Calculated properties

## orthorhombic HfTa2C3(001) (Immm, no. 71), slab thickness = 19.2 Å
DFT-PBE results
work function: 4.19 eV